DFT results

We ran HSE06-D3(BJ)//r²SCAN+rVV10 on CF3C2H4SH adsorbed on a-SiO2 slab with 4.1 surface OH per nm² (1.45 nm² cell) (remark: not checked against measurements; one patch of a glass that a learned potential made; the slab has a lower form) and found that its non-dissociative adsorption energy (negative if bound) is -0.76 eV.